Simulation summary

DFT-HSE06 gives the V_N-V_Al complex in wurtzite AlN (charge -1, spin 1/2, about Cs symmetry, nucleus: Al with 4 N at 1.88 to 1.90 Å, 3.02 Å from the atom with the most spin, mean of 2 alike) (remark: the isotropic part lacks core polarization) a ²⁷Al Fermi contact coupling A_iso of 5.97 MHz and a ²⁷Al anisotropic hyperfine constant b (A∥ = a + 2b) of 0.47 MHz. r2SCAN on HSE06 geometries gives interstitial O in α-Al2O3 (space group R-3c) (charge -1, spin 1/2, about C2 symmetry, nucleus: Al with 6 O at 1.86 to 2.03 Å, 2.48 Å from the atom with the most spin, mean of 2 alike) (remark: this charge is never the stable one; the isotropic part lacks core polarization) a ²⁷Al Fermi contact coupling A_iso of -6.60 MHz and a ²⁷Al anisotropic hyperfine constant b (A∥ = a + 2b) of 0.75 MHz.